We ran RPBE//rev-vdW-DF2 on the reaction NH3* + Cl* → NH2* + HCl* on Mo(110) precovered with 5.3 Cl per nm² (1.12 nm² cell) (remark: an adsorbed state may be short-lived) and found that its E_TS − E(separately adsorbed products) is 0.22 eV.